First-principles data

SrCaSn₆ (R3̄m, No. 166) / DFT (r2SCAN) / ΔHf: -0.36 eV/atom
CsMnInBr₄ (P2₁/m, No. 11) / r2SCAN+U+rVV10 / ΔHf: -1.33 eV/atom